Calculations on the reaction Zn-O + H2 → Zn-H + H-O of one molecule with one Zn-O bond in non-crystalline Zn2SiO4 (at one 1.87 Å bond picked as typical, with the attacked Zn bonded to 4 O, and the leaving O to 1 Si and 2 Zn at angles of 111° and 127° to the bond) with PBE0-D3(BJ) on r²SCAN+rVV10 geometries (remark: a learned potential made the glass) yield a calculated gamma-point energy gap of the simulation cell before exposure to the molecule of 4.85 eV and a calculated HOMO–LUMO gap of the reactant-complex cell at Γ of 4.92 eV.

With PBE0-D3(BJ) on r²SCAN+rVV10 geometries, we obtain for the reaction Si-H + CH3OH → Si-OCH3 + H2 of one molecule with one Si-H bond in a-Si:H supercell of composition H12Si108 (hydrogen atomic fraction 10%) (at one 1.5 Å bond picked as typical, with the attacked Si bonded to H at 1.50, Si at 2.33, Si at 2.35 and Si at 2.48 Å, and the leaving H to 1 Si) (remark: a learned potential made the glass; the highest of 2 saddles) a calculated band gap Eg at Γ for the transition structure of 1.81 eV.

With PBE0-D3(BJ) on r²SCAN+rVV10 geometries, we obtain for the reaction Al-O + HCl → Al-Cl + H-O of one molecule with one Al-O bond in non-crystalline Zr2Al2O7 (at one 1.83 Å bond picked for a low product, with the attacked Al bonded to 5 O, and the leaving O to 2 Al and 1 Zr at angles of 111° and 127° to the bond) (remark: a learned potential made the glass) a calculated gamma-point energy gap of the simulation cell before exposure to the molecule of 5.81 eV.

Calculations on the reaction La-O + NH3 → La-NH2 + H-O of one molecule with one La-O bond in non-crystalline La2Hf2O7 (at one 2.55 Å bond picked as typical, with the attacked La bonded to 8 O, and the leaving O to 1 Hf and 3 La at angles of 90°, 102° and 103° to the bond) with PBE0-D3(BJ) on r²SCAN+rVV10 geometries (remark: a learned potential made the glass; a higher saddle may lie on the way) yield a calculated band gap Eg at Γ for the transition structure of 5.71 eV.

With PBE0-D3(BJ) on r²SCAN+rVV10 geometries, we obtain for the reaction Si-C + H2S → Si-SH + H-C of one molecule with one Si-C bond in non-crystalline silicon oxycarbide containing 9 atom % C but no H (simulation cell Si42C10O64) (at one 1.88 Å bond picked as typical, with the attacked Si bonded to 2 O and 2 C, and the leaving C to 4 Si at angles of 87°, 109° and 139° to the bond) (remark: the glass is a bond-switching model) a calculated gamma-point energy gap of the simulation cell before exposure to the molecule of 6.84 eV, a calculated HOMO–LUMO gap of the reactant-complex cell at Γ of 5.82 eV, a calculated band gap Eg at Γ for the transition structure of 5.20 eV and a calculated Eg(Γ) of the product cell of 5.82 eV.

With PBE0-D3(BJ) on r²SCAN+rVV10 geometries, we obtain for the reaction Si-O + H2S → Si-SH + H-O of one molecule with one Si-O bond in amorphous HfSiO4 (at one 1.66 Å bond picked as typical, with the attacked Si bonded to 4 O, and the leaving O to 1 Si and 2 Hf at angles of 100° and 101° to the bond) (remark: a learned potential made the glass; leaves out any barrier to the bond's final parting; a higher saddle may lie on the way) a calculated band gap Eg at Γ for the transition structure of 5.27 eV.

With PBE0-D3(BJ) on r²SCAN+rVV10 geometries, we obtain for the reaction Si-C + CH3OH → Si-OCH3 + H-C of one molecule with one Si-C bond in a-SiOCN (11 at.% H, Si40O40N18C10H14 supercell) (at one 1.91 Å bond picked for a low transition state, with the attacked Si bonded to 1 O and 3 C, and the leaving C to 4 Si at angles of 106°, 107° and 122° to the bond) (remark: the glass is a bond-switching model) a calculated gamma-point energy gap of the simulation cell before exposure to the molecule of 6.67 eV, a calculated HOMO–LUMO gap of the reactant-complex cell at Γ of 6.78 eV, a calculated band gap Eg at Γ for the transition structure of 6.64 eV and a calculated Eg(Γ) of the product cell of 6.72 eV.

With PBE0-D3(BJ) on r²SCAN+rVV10 geometries, we obtain for the reaction Si-N + H2S → Si-SH + H-N of one molecule with one Si-N bond in amorphous Si2N2O (at one 1.69 Å bond picked as typical, with the attacked Si bonded to 3 N and 1 O, and the leaving N to 3 Si at angles of 121° and 139° to the bond) (remark: a learned potential made the glass; the attacked bond doesn't fully break) a calculated band gap Eg at Γ for the transition structure of 5.29 eV and a calculated Eg(Γ) of the product cell of 5.32 eV.

Calculations on the reaction Ga-O + HCl → Ga-Cl + H-O of one molecule with one Ga-O bond in non-crystalline InGaZnO4 (at one 1.92 Å bond picked as typical, with the attacked Ga bonded to 5 O, and the leaving O to 1 Ga, 2 Zn and 1 In at angles of 102°, 105° and 109° to the bond) with PBE0-D3(BJ) on r²SCAN+rVV10 geometries (remark: a learned potential made the glass) yield a calculated gamma-point energy gap of the simulation cell before exposure to the molecule of 3.24 eV.

With PBE0-D3(BJ) on r²SCAN+rVV10 geometries, we obtain for the reaction Si-Si + HBr → Si-Br + H-Si of one molecule with one Si-Si bond in hydrogenated amorphous silicon carbide (SiC:H) with 42% H (modelled as Si40C44H60) (at one 2.31 Å bond picked as typical, with the attacked Si bonded to 1 H, 2 C and 1 Si, and the leaving Si to 2 C and 2 Si at angles of 103°, 113° and 114° to the bond) (remark: the glass is a bond-switching model; the highest of 2 saddles) a calculated band gap Eg at Γ for the transition structure of 3.81 eV.

Calculations on the reaction Y-O + NH3 → Y-NH2 + H-O of one molecule with one Y-O bond in non-crystalline Y2Si2O7 (at one 2.3 Å bond picked as typical, with the attacked Y bonded to 7 O, and the leaving O to 1 Si and 3 Y at angles of 98°, 105° and 129° to the bond) with PBE0-D3(BJ) on r²SCAN+rVV10 geometries (remark: a learned potential made the glass) yield a calculated gamma-point energy gap of the simulation cell before exposure to the molecule of 6.71 eV and a calculated HOMO–LUMO gap of the reactant-complex cell at Γ of 6.77 eV.

Calculations on the reaction Nb-O + HCl → Nb-Cl + H-O of one molecule with one Nb-O bond in amorphous Nb2O5 (at one 1.87 Å bond picked for a low product, with the attacked Nb bonded to 5 O, and the leaving O to 2 Nb at an angle of 111° to the bond) with PBE0-D3(BJ) on r²SCAN+rVV10 geometries (remark: a learned potential made the glass; the molecule splits at another bond first; the attacked bond doesn't fully break) yield a calculated Eg(Γ) of the product cell of 4.67 eV.